DFT results

ordered HgGa$_{0.5}$Al$_{0.5}$ (space group C2/m), fixed Zn$_{2}$GaAl cell; r2SCAN; mean nearest-neighbour distance: 2.767 Å; average Hg-site bond length (12 nearest neighbors): 2.798 Å
ordered In$_{0.25}$Al$_{0.75}$P$_{0.25}$As$_{0.75}$ (space group Pmm2), uniaxially strained by -3% along [010]; AM05 (remark: doubtful); average high-frequency dielectric constant: 10.08; polarization-averaged long-wavelength refractive index: 3.175
TiNi$_{3}$ (space group Fmmm); PBEsol+DMFT; maximum PM-phase persistent d-shell moment: 0.094 Bohr magnetons; maximum instantaneous local moment of a d shell: 1.615 Bohr magnetons; ratio of the quasiparticle effective mass to the band mass: 1.427
ordered Mg$_{0.25}$Cd$_{0.75}$ (space group Pm$\bar{3}$m), fixed MgIn$_{3}$ cell; vdW-DF-cx; density of states within about 0.2 eV of the Fermi energy: 0.407 states/eV per atom; ⟨v$_{F}$⟩: 12.51 10⁵ m/s